First-principles data

formula & space group & system & method & result \\
\hline
Tl6Mo2O9 & #225 & spin polarization neglected & r²SCAN & density 6.98 g/cm³; cohesive energy 4.31 eV/atom \\
NaMgNiH6 & #216 & - & r²SCAN & volume 7.8 Å³/atom \\